[DD-PBE0 on HSE06 geometries] MgO in Fm-3m, B on Mg's site next to N on O's site, charge -1, spin 1/2, about Cs symmetry, nucleus: Mg with 5 O at 2.02 to 2.15 Å, 1 N at 2.09 Å and 1 B at 2.38 Å, 2.38 Å from the atom with the most spin (remark: this charge is never the stable one): ²⁵Mg nuclear quadrupole coupling constant = -7.54 MHz, Voronoi spin population of the atom = 0.009 electrons